Simulation summary

With r2SCAN+rVV10, we obtain for Y2ScTe (No. 38) a shear modulus of 35.6 GPa, a Young's modulus E of 89.2 GPa, a Poisson's ratio σ of 0.25, a ρ_calc of 5.32 g/cm^3, a bulk modulus of 59.9 GPa and a universal anisotropy index A^U of 0.61.